Calculated properties

Crystal & Symmetry & Case & Functional & Remark & Result \\
\hline
LuLi & Pm-3m & - & PBEsol & - & density of states within about 0.2 eV of the Fermi level 1.018 states/eV per atom; mean Fermi velocity 3.187 10⁵ m/s; shear modulus (Hill average) 22.74 GPa; Young's modulus (Hill average) 56.08 GPa; elastic constant C11 52.90 GPa; elastic constant C12 26.09 GPa \\
PtCu₃ & Pm-3m & - & r2SCAN & - & density of states within about 0.2 eV of the Fermi level 0.422 states/eV per atom; mean Fermi velocity 5.613 10⁵ m/s; Drude plasma energy (mean over directions) 6.806 eV; resistivity times mean free path, ρλ (mean over directions) 8.794 10⁻¹⁶ Ω m² \\
ScPt₂ & Fd-3m & - & r2SCAN & - & density of states within about 0.2 eV of the Fermi level 0.762 states/eV per atom \\
B1 cadmium monoxide & - & 2 GPa & PBEsol & doubtful & density of states within about 0.2 eV of the Fermi level 0.044 states/eV per atom \\